First-principles data

Si dangling bond (backed by two Si and one Ge) with N in place of the Si near the interface of SiO2 on Si0.75Ge0.25(110) strained to Si, d_int = 0.9 Å (in Si0.75Ge0.25, from interface #2) by HISS (remark: one site in one model; not checked against measurements) => passivation reaction energy (negative if exothermic) exchanging atoms with N2 molecules and Si (Fermi level at mid-gap of Si0.75Ge0.25) -1.49 eV